SrAl2Te4 (P4/nbm)
functional: DFT (PBEsol)
elastic constant C13: 15.80 GPa
elastic constant C33: 73.18 GPa
elastic constant C44: 18.17 GPa
Poisson's ratio (Hill average): 0.246
longitudinal speed of sound in a polycrystal: 3.226 km/s
transverse speed of sound in a polycrystal: 1.872 km/s

Zn2GaPN4 (I-4)
functional: DFT (PBEsol)
elastic constant C13: 158.2 GPa
elastic constant C33: 277.4 GPa
elastic constant C44: 147.1 GPa
Poisson's ratio (Hill average): 0.275
longitudinal speed of sound in a polycrystal: 7.710 km/s
transverse speed of sound in a polycrystal: 4.296 km/s

VNi (P4/mmm)
functional: DFT (PBEsol)
elastic constant C13: 162.3 GPa
elastic constant C33: 371.1 GPa
elastic constant C44: 143.9 GPa
Poisson's ratio (Hill average): 0.325
longitudinal speed of sound in a polycrystal: 6.601 km/s
transverse speed of sound in a polycrystal: 3.365 km/s

La2InAl (P4/mmm)
functional: DFT (PBEsol)
elastic constant C13: 47.37 GPa
elastic constant C33: 67.65 GPa
elastic constant C44: 45.62 GPa
Drude plasma energy (mean over directions): 2.966 eV
Drude plasma energy (in the basal plane): 3.001 eV
Drude plasma energy (along c): 2.895 eV

K2CsOBr (P4/mmm)
functional: r2SCAN meta-GGA
elastic constant C13: 6.34 GPa
elastic constant C33: 40.37 GPa
elastic constant C44: 6.81 GPa
Poisson's ratio (Hill average): 0.260
longitudinal speed of sound in a polycrystal: 3.343 km/s
transverse speed of sound in a polycrystal: 1.905 km/s

Cd3Zn2SeTe4 (R3m)
functional: DFT (PBEsol)
elastic constant C13: 30.57 GPa
elastic constant C33: 80.88 GPa
elastic constant C44: 15.28 GPa
Poisson's ratio (Hill average): 0.331
longitudinal speed of sound in a polycrystal: 3.466 km/s
transverse speed of sound in a polycrystal: 1.740 km/s

MgHg2Zn5S8 (P3m1)
functional: DFT (PBEsol)
elastic constant C13: 47.02 GPa
elastic constant C33: 128.4 GPa
elastic constant C44: 21.89 GPa
Poisson's ratio (Hill average): 0.337
longitudinal speed of sound in a polycrystal: 4.552 km/s
transverse speed of sound in a polycrystal: 2.257 km/s

La2Rh (R-3m)
functional: HSE06 hybrid DFT
elastic constant C13: 19.80 GPa
elastic constant C33: 25.58 GPa
elastic constant C44: 13.55 GPa
Poisson's ratio (Hill average): 0.289
longitudinal speed of sound in a polycrystal: 2.702 km/s
transverse speed of sound in a polycrystal: 1.471 km/s